Simulation summary

As1 O8 P1 Tl6 [P3] was studied in HSE06 (remark: doubtful: it includes the strain energy of another functional's geometry), where its energy of mixing from Tl3PO4 and Tl3AsO4 in the P63 structure equals 0.167 meV/atom.

Pb3 Si3 Sn2 [Cmm2] (+0.5% biaxial strain parallel to (001)) was studied in TM, where its density of states within about 0.2 eV of the Fermi level equals 0.164 states/eV per atom.